crystal  symmetry  system  theory  lattice parameter a [Å]  lattice parameter c [Å]  mean distance between the dopant and its 2 nearest neighbours [Å]  change in average atomic volume [%]
Sr2MnAsO6  I4/m  H substituting for O (site 1 of 2), 1 in 24  DFT (PBEsol)  5.406  7.762  1.955  1.096